compound  symmetry  case  method  remark  result
GaInPSb  P3m1  (11-20)-oriented surface, 6.3 Å slab  PBEsol+D3(BJ)  -  ionization potential 4.96 eV
ZnBa2O3  C2/c  Na replacing Ba (site 2 of 2), substitution level 1/8  r2SCAN-L  -  net spin moment of the cell 1 μB; largest spin moment on one atom 0.128 μB
AlZn2Y4Mg  R-3m  La replacing Y (14-fold site), substitution level 1/16  HSE06  doubtful: it includes the strain energy of another functional's geometry  substitution energy 0.25 eV
Bi2FeMgO6  R3  Sc replacing Mg, substitution level 1/4  LDA  -  density of states within about 0.4 eV of the Fermi level 0.257 states/eV per atom; spin polarisation near the Fermi level -17.68 %; net spin moment of the cell 16.22 μB; largest spin moment on one atom 3.865 μB
Pt2Ca2Ge  Fdd2  (1 0 0)-oriented surface, 7.3 Å slab  r2SCAN  -  work function 3.53 eV
AgNaC2  P4/mmm  (1 1 0)-oriented surface, 13.1 Å slab  HSE06  -  mean distance to the nearest neighbour 1.809 Å; distance between the film's outermost nuclei 10.90 Å; shortest distance between two atoms 1.237 Å
CdGe2O5  P-1  (010) surface, 9.9 Å film  r2SCAN  -  electron affinity 4.92 eV
InZn2AgSr  C2  Au replacing Ag, substitution level 1/5  vdW-DF3-opt2  -  density of states within about 0.4 eV of the Fermi level 0.500 states/eV per atom
TiTaAl4  I-4m2  Ga substituting for Al (next to 8 Al and 4 Ti), 1 in 16  r2SCAN+SOC  -  density of states within about 0.4 eV of the Fermi level 0.452 states/eV per atom
Ni2Ta3Ru3  P4mm  -  N12  -  theoretical band gap 0.00 eV
As8Te3  C2/m  neutral As vacancy (site 3 of 4), 33-atom cell  r2SCAN+D3(BJ)  -  density of states within about 0.4 eV of the Fermi level 0.319 states/eV per atom
MgHg3ZnTe5  R3m  (11-20) surface, 6.8 Å film  r2SCAN  -  theoretical smallest direct gap 1.443 eV
TiCr2MnSe6  R3  Zn replacing Cr (site 1 of 2), substitution level 1/6  r2SCAN  -  net spin moment of the cell 1 μB; largest spin moment on one atom 4.170 μB
Bi2CdCa2  Cmc2_1  (1 0 0)-oriented surface, 4.7 Å slab  PBEsol  -  electron affinity 3.83 eV
Y2PdCuAl4  Amm2  Ga substituting for Al (12-fold site), 1 in 16  r2SCAN+SOC  doubtful: it includes the strain energy of another functional's geometry  substitution energy -0.08 eV
Cu4Pt7  P-1  neutral Pt vacancy (site 2 of 4), 33-atom simulation cell  HSE06  -  density of states within about 0.4 eV of the Fermi level 0.565 states/eV per atom
In2CuCo  P4/mmm  Au replacing Cu, substitution level 1/8  r2SCAN  -  substitution energy -0.20 eV
MnC4N6  P4_2/mnm  P replacing N (next to 1 C), substitution level 1/24  r2SCAN  not the ground state  net spin moment of the cell 20 μB; largest spin moment on one atom 4.361 μB
WHfSi2C4  P3m1  Ge replacing C (next to 4 Si), substitution level 1/16  WC  -  density of states within about 0.4 eV of the Fermi level 0.360 states/eV per atom
gamma-Nb4N3  I4/mmm  Ag replacing Nb (5-fold site), substitution level 1/20  r2SCAN+SOC  -  density of states within about 0.4 eV of the Fermi level 0.390 states/eV per atom
SrS2  C2/c  (0 1 0)-oriented surface, 6.7 Å slab  HSE06  -  ionization potential 4.52 eV
Al5Ni4Ru  C2/m  (1 0 0)-oriented surface, 17.8 Å slab  HSE06  -  work function 4.29 eV
NiPtO2  R-3m  (11-20)-oriented surface, 8.5 Å slab  PBEsol  not the ground state  theoretical band gap 0.00 eV
Cu2Pt3  R-3m  neutral Cu vacancy, 35-atom supercell, Cu-rich conditions  r2SCAN  -  formation energy 1.21 eV